Computed values

formula	case	functional	remark	reactant adsorption energy before reaction (negative means binding) [eV]	net reaction energy including product desorption, relative to the separated reactants [eV]	reaction energy before product desorption, relative to the separated reactants [eV]	desorption energy (E_des) of the gas-phase product [eV]
F-covered α-cristobalite SiO2(101), 4.9 F per nm²	ligand transfer F* + CH3COOH → CH3COO* + HF, which hands CH3COO to a top Si atom (originally bonded to 3 O and 1 F), 1.63 nm² supercell	rev-vdW-DF2//r2SCAN+rVV10	not checked against measurements	-0.42	0.49	0.03	0.46